Calculated properties

1. amorphous As2Se3, reaction Se-Se + H2O → Se-OH + H-Se of one molecule with one Se-Se bond, at one 2.37 Å bond picked as typical, with the attacked Se bonded to 1 Se and 1 As, and the leaving Se to 1 Se and 1 As at an angle of 101° to the bond, at the transition state: r2SCAN+rVV10 (remark: a learned potential made the glass) imaginary wavenumber with the rest of the glass held still 526 cm-1, distance from the attacked Se to the leaving Se 3.38 Å, distance from the attacked Se to the molecule's O 1.95 Å, distance from the molecule's O to the transferred H 1.36 Å, distance from the leaving Se to the transferred H 1.64 Å
2. C (space group Fd-3m), As on C's site next to Mg on C's site, charge 0, spin 1/2, about C3v symmetry, nucleus: As with 3 C at 1.83 to 1.84 Å and 1 Mg at 2.19 Å, part of the defect and with the most spin: HSE06 quadrupole coupling eQVzz/h of ⁷⁵As -93.9 MHz, field-gradient asymmetry η 0.00, net spin on the atom (in its Voronoi cell) 0.251 electrons, net s spin on the atom (in its PAW sphere) 0.104 electrons, net p spin on the atom (in its PAW sphere) 0.147 electrons, net d spin on the atom (in its PAW sphere) -0.007 electrons
3. non-crystalline In–Ga–Zn oxide with [In]:[Ga]:[Zn] = 1:4:1, Ga atom (bonded to 4 O; to 5 O without the defect; 2.97 Å from the defect) at interstitial H (charge +1; as a hydroxyl; nearest metals Ga at 2.4 Å, In at 2.8 Å, Ga at 2.8 Å, Ga at 3.0 Å and In at 3.1 Å): r²SCAN (remark: such values missed their lab check; a learned potential made the glass; the sign means little, as η is near 1) quadrupole coupling C_Q of ⁷¹Ga 14.9 MHz, field-gradient asymmetry η 0.90
4. 4H-SiC (P63mc) with O on 1.56% of the C sites (7.6×10²⁰ cm⁻³), periodic array of neutral dopants, site beside 4 Si (quasi-cubic), at the undoped r2SCAN lattice, site symmetry m, no spin-orbit coupling: HSE06 on r2SCAN geometries (remark: not checked against measurements) calculated band gap of the undoped host 3.136 eV
5. Al-doped tetragonal (P42/nmc) ZrO2 with Al on 12.5% of cation sites and compensating vacancies on 3.12% of O sites, polar-phase (111) in-plane lattice, ε_∥ = +2%, this phase in its lowest-energy epitaxial orientation, single quasirandom Zr28Al4O62 supercell: r2SCAN+rVV10 (remark: this method missed its lab check; the tetragonal cell is distorted, and is tetragonal only on average) mean static permittivity (at fixed strain) 28.6, static permittivity normal to the film (at fixed strain, with its fourfold axis at about 55° to the film's normal) 24.3, lowest principal static permittivity (at fixed strain) 20.5, middle principal static permittivity (at fixed strain) 30.4, highest principal static permittivity (at fixed strain) 35.0
6. clean monoclinic HfO2(001) slab, surface Hf atom (bonded to 6 O, and to F of the adsorbate; 1.1 Å below the adsorbate-free surface's top heavy atom; Hf-O 1.92 to 2.62 Å, Hf-adsorbate F 2.31 Å) beside reacted hexafluorobutadiene (split into C4F4 (on Hf and O) and 2 × F (on Hf)), coverage = 0.95/nm2: PBEsol ΔSCF on r2SCAN+rVV10 geometries (remark: its lab check passed, but had no case like this; the surface is metastable, as it has a lower form; its calibration, in a metal, may not carry over; other products may be lower; less sure for a transition metal in a compound) core-level Hf 4f7/2 binding energy (from the vacuum level of the adsorbate-free surface, calibrated to one measured line) 21.95 eV
7. Rh(EtCp)(chd) adsorbed on Rh(211) precovered with 7.9 O per nm², 1.78 nm² cell, chd: 1,3-cyclohexadiene: rev-vdW-DF2 (remark: this method missed its lab check on clean surfaces; the layer rearranges into a higher form than its reference, and a lower one may exist; an adsorbate's ring lies on the surface, and has nearly left its metal) adsorption energy (negative if bound) -1.32 eV, change in adsorption energy from the clean surface (positive if weaker) 2.31 eV
8. GaN(10-10) surface with each top-layer Ga capped by one NH2 and each top-layer N by one H, band of the Ga-N stretch of NH2 bonded to Ga and Hf (mixed with the Ga-N stretch of NH bonded to Ga and Hf; Hf-N stretch of NH bonded to Ga and Hf; one mode per cell) at the reacting site after the step N-H* + HfCl4 → N-HfCl3* + HCl, lateral cell size 1.0 nm²: rev-vdW-DF2 (remark: not checked against measurements; the product may have lower forms) infrared intensity (per cell, field normal to the surface) 14 km/mol
9. Mo at the Σ3 (111)[1-10] symmetric tilt grain boundary in bcc W, W-site substitution, solute areal density 2.87 nm⁻²: r2SCAN + Landauer transport (remark: this method missed its lab check on pure metals' clean boundaries; may not be converged) specific resistance added to the clean boundary's 0 fΩ m², specific resistance 1.47 fΩ m², mean electron reflection probability 55.4 %, Landauer conductance per area 0.3770 ×10¹⁵ S/m²
10. gas-phase conversion of YCl3 to Y(HCOO)Cl2 via protonolysis by HCOOH with release of HCl: ωB97X-D3(BJ) activation entropy at 298 K and 1 bar (from separated reactants, singlet path) -161.7 J/(mol K), zero-point contribution to the activation enthalpy (from separated reactants, singlet path) -9.5 kJ/mol
11. amorphous phase of InGaZnO4 (3 K/ps quench), O atom (bonded to 2 In and 1 Ga; 2.82 Å from the defect) at an O vacancy holding one H (charge -1; as H on metal; the missing O was bonded to 3 Ga; nearest metals Ga at 1.7 Å, Ga at 2.0 Å, Ga at 2.2 Å, Ga at 3.0 Å and Zn at 3.3 Å): LAK on r2SCAN geometries (remark: such values missed their lab check; a learned potential made the glass; metals trap two of the electrons, and in HSE06 such forms are almost never as stable as charge +1) quadrupole coupling C_Q of ¹⁷O -4.11 MHz
12. outward F diffusion at the N-terminated (10-11) surface of ε-TaN, 1.2 × 10¹⁴ F atoms/cm², migration from the most favorable site 2.15–4.3 Å deep to the most favorable one no deeper than 2.15 Å: BEEF-vdW + harmonic transition-state theory on rescaled rev-vdW-DF2 geometries and vibrations (remark: not checked against measurements; the saddle leads to a state with a displaced host atom) log10 of the rate constant in s⁻¹ (200 °C) -11.4, log10 of the rate constant in s⁻¹ (300 °C) -7.1, log10 of the rate constant in s⁻¹ (400 °C) -4.1
13. CuI (space group F-43m), in tension along [111], other stresses relaxed: RPBE true tensile stress (at 8.4% tensile strain) 3.23 GPa, true tensile stress (at 8.8% tensile strain) 1.41 GPa, true tensile stress (at 10% tensile strain) 0.15 GPa
14. gaseous Sc(NMe2)2(OH), name: bis(dimethylamido)(hydroxo)scandium: B2GP-PLYP-D3(BJ)//ωB97X-D3(BJ) (remark: not checked against measurements) vertical ionization energy 7.73 eV, adiabatic ionization energy 7.17 eV, adiabatic electron affinity 0.20 eV, anion vertical detachment energy 0.50 eV
15. inward transport of atomic fluorine at the IrSi (011) facet terminated by silicon, b < a < c, 1.3 F/nm², surface to ≤ 2.15 Å subsurface, most stable sites: BEEF-vdW + harmonic transition-state theory on rescaled rev-vdW-DF2 geometries and vibrations (remark: not checked against measurements; the saddle leads to a state with a displaced host atom) log10 of the rate constant in s⁻¹ (200 °C) -48.1, log10 of the rate constant in s⁻¹ (300 °C) -37.5, log10 of the rate constant in s⁻¹ (400 °C) -30.1
16. In_Hf defect near the interface between amorphous HfO2 and the amorphous InGaZn4O7 beneath it, interface 2, depth 1.1 Å into a-HfO2, 6 oxygen neighbors: r²SCAN (remark: one site in one model; a metastable level in HSE06; involves a charge at which the stack's own anions bond to each other; the same calculation in HSE06 missed its lab check) transition level above valence band of amorphous InGaZn4O7 (+1/0) 0.55 eV
17. CH2CHC–H bond-breaking step CH3CHC* → CH2CHC* + H* on Al-terminated D023-ZrAl3(110): harmonic transition-state theory on optB88-vdW//rev-vdW-DF2 (remark: the same calculation in rev-vdW-DF2 missed its lab check on barriers) log10 of the forward rate constant in s⁻¹ (200 °C) 1.1, log10 of the forward rate constant in s⁻¹ (300 °C) 3.2, log10 of the forward rate constant in s⁻¹ (400 °C) 4.6, log10 of the backward rate constant in s⁻¹ (300 °C, per site at unit coverages) 3.5
18. non-crystalline In–Ga–Zn oxide with [In]:[Ga]:[Zn] = 3:1:2, O atom (bonded to 2 Ga and 1 Zn; 3.07 Å from the defect) at an O vacancy holding two H (charge 0; as two H on metals; the missing O was bonded to 2 In, 1 Ga and 1 Zn; nearest metals In at 2.0 Å, In at 2.2 Å, Ga at 2.3 Å, Zn at 2.8 Å and Ga at 3.3 Å): LAK on r2SCAN geometries (remark: such values missed their lab check; a learned potential made the glass; includes a lasting rearrangement of the glass) quadrupole coupling C_Q of ¹⁷O 5.31 MHz
19. W on Ga's site with added H near the interface of amorphous Al2O3 on amorphous InGaZnO4, 2.6 Å into the amorphous InGaZnO4 from interface 2: r²SCAN (remark: one site in one model; includes a wider rearrangement of the stack; an unsure charge correction; its depth differs with its charge; not checked against measurements) passivation reaction energy (negative if exothermic) exchanging atoms with H2 molecules (Fermi level at mid-gap of amorphous InGaZnO4) -1.74 eV
20. a single Ge adatom on Ru(0001), with a full layer of H in fcc hollows: RPBE (remark: not checked against measurements) adsorption energy from the free atom (negative if bound) -3.228 eV
21. 3C-silicon carbide, silicon-site silver, net magnetization 2 μB (q = -1), 1 μB (q = -2): r²SCAN (remark: the spin is unsure; one charge would lose its carrier to a band; such values missed their lab check) effective phonon energy (charge -1, along the -1/-2 configuration coordinate) 54 meV, relaxation energy (charge -2, from the geometry of charge -1) 0.22 eV, Huang Rhys factor (charge -2, from the geometry of charge -1) 3.2, effective phonon energy (charge -2, along the -1/-2 configuration coordinate) 56 meV
22. diffusion of the interstitial N in bulk NiAl: r2SCAN+rVV10 (remark: the same calculation in r2SCAN missed its lab check) migration barrier 0.55 eV
23. layered hexagonal (held flat) Al0.67Sc0.33N with As on 2.08% of the anion sites, relaxed lattice parameters and positions (zero stress), one Al32Sc16N47As SQS, no configurational averaging: r2SCAN+rVV10 volume per cation site 22.26 Å³, c/a ratio 1.265
24. hexagonal lanthana (space group P-3m1), pair made of a vacant oxygen site and a hydrogen interstitial defect, charge -3, spin 1, on the O site with 4 La at a mean 2.39 Å, about C3v symmetry, nucleus: La with 6 O at 2.41 to 2.87 Å, 3.71 Å from the atom with the most spin: r2SCAN on HSE06 geometries (remark: not fully relaxed) net spin on the atom (in its Voronoi cell) 0.112 electrons
25. P at the [001] Σ13 (320) symmetric tilt grain boundary in fcc Cu, area per solute atom of 0.69 nm²: r²SCAN (remark: not checked against measurements) free-surface segregation energy from a substitutional site in bulk Cu (negative if bound) (solute left where the cleavage finds it) -1.36 eV
26. bare Pt(111) surface, O atom (in C12H9Co2O6; bonded to C; O-C 1.14 Å; one of 2 alike) of reacted dicobalt hexacarbonyl tert-butylacetylene (split into C12H9Co2O6 (on Pt) and H (on Pt)), coverage = 0.94/nm2: r2SCAN ΔSCF on r2SCAN+rVV10 geometries (remark: not checked against measurements; other products may be lower; a charge-transfer final state, so the main line may lie higher) core-level O 1s binding-energy shift (relative to O bonded to C in gaseous CCTBA, after adding the adsorbate-free surface's work function) -1.22 eV, final-state (screening) part of the O 1s shift (relative to O bonded to C in gaseous CCTBA, after adding the adsorbate-free surface's work function) -1.94 eV
27. Si0.5Ge0.5(100)-p(2×2) (clean, asymmetric-dimer model), F atom (in F5W; bonded to W; F-W 1.86 Å) of reacted WF6 (split into F5W (on Ge and Si) and F (on Si)), coverage = 0.82/nm2: r2SCAN ΔSCF on r2SCAN+rVV10 geometries (remark: not checked against measurements; one random arrangement of the alloy; other products may be lower; less sure, as electrons probably drifted into a level that the hole pulls down) core-level F 1s binding-energy shift (relative to F bonded to W in gaseous WF6) -3.89 eV, final-state (screening) part of the F 1s shift (relative to F bonded to W in gaseous WF6) -2.61 eV
28. single quintuple layer of Ga2SSe2 in the α-In2Se3 type with S-Ga-Se-Ga-Se atomic sheets from the bottom, relaxed from polar initial positions, fourfold metal on the lower side, sixfold on the upper: r2SCAN+rVV10 (remark: not checked against measurements) thickness between its outer atomic planes 6.19 Å, height of the middle anion above the metals' mean 0.355 Å, out-of-plane 2D polarization (positive upward) -10.27 pC/m, electrostatic potential step (vacuum above minus below) -1.160 V
29. wurtzite zinc oxide, pair made of zinc-site copper and zinc-site lithium, charge -1, spin 1/2, about Cs symmetry, nucleus: Zn with 4 O at 1.97 to 1.98 Å, 3.25 Å from the atom with the most spin, mean of 2 alike: HSE06 quadrupole coupling eQVzz/h of ⁶⁷Zn -0.71 MHz, net spin on the atom (in its Voronoi cell) 0.002 electrons, net p spin on the atom (in its PAW sphere) 0.001 electrons, net d spin on the atom (in its PAW sphere) 0.001 electrons
30. gaseous OsCl4, name: osmium tetrachloride: G0W0@ωB97X-D3(BJ)//ωB97X-D3(BJ) (remark: not checked against measurements; a ground state's spin is unsure) binding energy of occupied level 13 (counted from the highest, with levels of like energy grouped) 14.0 eV, binding energy of occupied level 14 (counted from the highest, with levels of like energy grouped) 14.9 eV, binding energy of occupied level 15 (counted from the highest, with levels of like energy grouped) 14.9 eV, binding energy of occupied level 16 (counted from the highest, with levels of like energy grouped) 15.0 eV, binding energy of occupied level 17 (counted from the highest, with levels of like energy grouped) 15.4 eV, binding energy of occupied level 18 (counted from the highest, with levels of like energy grouped) 15.6 eV
31. alpha-aluminum oxide (space group R-3c), pair made of oxygen-site carbon and aluminum-site lanthanum, charge +1, spin 1/2, about C1 symmetry, nucleus: C with 1 O at 1.45 Å, 3 Al at 1.94 to 2.26 Å and 1 La at 2.38 Å, part of the defect and with the most spin: DD-PBE0 on HSE06 geometries (remark: this charge is never the stable one) isotropic ¹³C hyperfine coupling a 58.2 MHz, axial ¹³C hyperfine coupling b (A∥ = a + 2b) 63.9 MHz, net spin on the atom (in its Voronoi cell) 0.609 electrons
32. non-crystalline In–Ga–Zn oxide with [In]:[Ga]:[Zn] = 10:1:1, Zn atom (bonded to 4 O and 1 H; to 4 O without the defect; 2.19 Å from the defect) at interstitial H (charge -1; as H on metal; nearest metals In at 1.7 Å, Zn at 2.2 Å, Ga at 3.0 Å, In at 3.1 Å and In at 3.5 Å): HSE06 on r2SCAN geometries (remark: such values missed their lab check; a learned potential made the glass; usually not the lowest form at this charge; includes a lasting rearrangement of the glass) quadrupole coupling C_Q of ⁶⁷Zn -17.4 MHz